- bilayer of PtSSe (S-Pt-Se from the bottom) on PtSSe (Se-Pt-S from the bottom) in AcB AcB stacking, stacking listed bottom to top, anions in uppercase: r2SCAN+rVV10 (remark: not checked against measurements) valence band maximum relative to the vacuum above (at 0.23 of the way from Γ to K) -5.100 eV, share of the valence band maximum on layer 1 from the bottom 50 %, share of the valence band maximum on layer 2 from the bottom 50 %, conduction band minimum relative to the vacuum above (at 0.83 of the way from Γ to K) -4.384 eV, share of the conduction band minimum on layer 1 from the bottom 50 %, share of the conduction band minimum on layer 2 from the bottom 50 %
- antiparallel heterostructure with CdI2-type ZnBr2 as the upper layer and ZrS2 as the lower layer, AbC BaC stacked, site letters run upward, cations lowercase and anions uppercase, layers constrained to equal in-plane lattice constants: r2SCAN+rVV10 (remark: not checked against measurements) valence band maximum relative to the vacuum above (at Γ) -6.776 eV, share of the valence band maximum on layer 1 from the bottom 100 %, share of the valence band maximum on layer 2 from the bottom 0.00 %, conduction band minimum relative to the vacuum above (at M) -5.198 eV, share of the conduction band minimum on layer 1 from the bottom 99 %, share of the conduction band minimum on layer 2 from the bottom 1 %
- MgBr2 (top)/ZrSe2 (bottom) bilayer with antiparallel alignment and AbC BaC stacking, site letters run upward, cations lowercase and anions uppercase, layers constrained to equal in-plane lattice constants: optB86b-vdW (remark: not checked against measurements) valence band maximum relative to the vacuum above -5.666 eV, conduction band minimum relative to the vacuum above -5.194 eV
- an α-In2Se3-type monolayer of AlInSe2Te (Se-Al-Te-In-Se from the bottom), relaxed from a polar start, fourfold metal below and sixfold above: HSE06 on r2SCAN+rVV10 geometries (remark: not checked against measurements; another form is lower than the polar one) valence band maximum relative to the vacuum above (at Γ) -5.802 eV, conduction band minimum relative to the vacuum above (at Γ) -5.233 eV
- monolayer HfOF2 (NbOI2 type), after relaxation of an initially polar structure: HSE06 on r2SCAN+rVV10 geometries (remark: not checked against measurements; it has no polar well; another form is lower than the polar one) valence band maximum relative to the vacuum above (at Γ) -7.803 eV, conduction band minimum relative to the vacuum above (at Γ) -2.529 eV
- bilayer of BiTeCl (Te-Bi-Cl from the bottom) on BiTeCl (Cl-Bi-Te from the bottom) in AcB CbA stacking, stacking listed bottom to top, anions in uppercase: rev-vdW-DF2 (remark: not checked against measurements) valence band maximum relative to the vacuum above -6.631 eV, conduction band minimum relative to the vacuum above -5.282 eV
- bilayer of BiTeBr (Te-Bi-Br from the bottom) in AbC AbC stacking, stacking listed bottom to top, anions in uppercase: rev-vdW-DF2 (remark: not checked against measurements) valence band maximum relative to the vacuum above -6.681 eV, conduction band minimum relative to the vacuum above -5.716 eV
- antiparallel bilayer of boron phosphide in Ab Ba stacking, stacking listed bottom to top, anions in uppercase: optB86b-vdW (remark: not checked against measurements) valence band maximum relative to the vacuum above -5.268 eV, conduction band minimum relative to the vacuum above -4.365 eV
- a bilayer of GaSe-type GaInSe2 (Se-Ga-In-Se from the bottom) on ZrSe2 in AbC AbbA stacking, sites lettered from the bottom, anions in capitals, strained to a common lattice: rev-vdW-DF2 with spin-orbit coupling (remark: not checked against measurements) valence band maximum relative to the vacuum above (at Γ) -5.943 eV, share of the valence band maximum on layer 1 from the bottom 3 %, share of the valence band maximum on layer 2 from the bottom 97 %, conduction band minimum relative to the vacuum above (at M) -5.518 eV, share of the conduction band minimum on layer 1 from the bottom 98 %, share of the conduction band minimum on layer 2 from the bottom 2 %
- a bilayer of α-In2Se3-type Ga2Te3 (fourfold side up) on α-In2Se3-type Ga2Te3 (fourfold side down) in AbBcA CaBbC stacking, sites lettered from the bottom, anions in capitals: DFT (LDA) (remark: not checked against measurements; rough, as the gap is nearly or fully closed; a layer's own planes slip at some shifts, so it may keep its form only by symmetry) valence band maximum relative to the vacuum above -4.385 eV, conduction band minimum relative to the vacuum above -4.647 eV
- bilayer of GaSe-type GaInS2 (S-In-Ga-S from the bottom) on GaSe-type GaInS2 (S-Ga-In-S from the bottom) in AbbA BccB stacking, stacking listed bottom to top, anions in uppercase: rev-vdW-DF2 (remark: not checked against measurements) valence band maximum relative to the vacuum above -6.084 eV, conduction band minimum relative to the vacuum above -4.680 eV
- antiparallel ZnBr2 bilayer built from CdI2-type layers, AbC AcB stacked, stacking listed bottom to top, anions in uppercase: r2SCAN+rVV10 (remark: not checked against measurements) valence band maximum relative to the vacuum above (at 0.24 of the way from Γ to M) -7.320 eV, share of the valence band maximum on layer 1 from the bottom 52 %, share of the valence band maximum on layer 2 from the bottom 48 %, conduction band minimum relative to the vacuum above (at M) -3.388 eV, share of the conduction band minimum on layer 1 from the bottom 42 %, share of the conduction band minimum on layer 2 from the bottom 58 %
- SnSSe (S-Sn-Se from the bottom) on HfSe2 bilayer in AbC AbC stacking, site letters run upward, cations lowercase and anions uppercase, layers constrained to equal in-plane lattice constants: HSE06 on r2SCAN+rVV10 geometries (remark: not checked against measurements) valence band maximum relative to the vacuum above (at Γ) -5.831 eV, share of the valence band maximum on layer 1 from the bottom 100 %, share of the valence band maximum on layer 2 from the bottom 0.00 %, conduction band minimum relative to the vacuum above (at M) -4.906 eV, share of the conduction band minimum on layer 1 from the bottom 18 %, share of the conduction band minimum on layer 2 from the bottom 82 %
- monolayer PbSe (SnS type), after relaxation of an initially polar structure: DFT-PBEsol (remark: not checked against measurements; it has no polar well) valence band maximum relative to the vacuum above -4.415 eV, conduction band minimum relative to the vacuum above -3.270 eV
- 6-layer stack of WSe2 in AbA BcB AbA BcB CaC AbA stacking, stacking listed bottom to top, anions in uppercase: optB86b-vdW (remark: not checked against measurements) valence band maximum relative to the vacuum above -5.127 eV, conduction band minimum relative to the vacuum above -4.086 eV
- 6-layer stack of WS2 in AbA BcB AbA BcB CaC AbA stacking, stacking listed bottom to top, anions in uppercase: rev-vdW-DF2 (remark: not checked against measurements) valence band maximum relative to the vacuum above -5.450 eV, conduction band minimum relative to the vacuum above -4.420 eV